| Formula | Symmetry | Functional | Density of states within about 0.2 eV of the Fermi level [states/eV per atom] |
|---|---|---|---|
| Al<sub>2</sub>Cu<sub>3</sub>NbRh<sub>2</sub> | P3m1 | HSE | 0.311 |